Calculated properties

| formula | system | method | height above the sheet's mid-plane [Å] | lateral distance from the defect's centre [Å] | Bader charge of He [e] | shortest distance from the guest He to the sheet's W [Å] | shortest distance from the guest He to the sheet's S [Å] | largest displacement of an atom of the sheet [Å] |
|---|---|---|---|---|---|---|---|---|
| free-standing 1H-WS2 monolayer with one top-face S monovacancy and a single He atom on the sheet | in its physisorption well on the upper side | r2SCAN+rVV10 | 3.97 | 0.08 | -0.01 | 4.29 | 3.81 | 0.00 |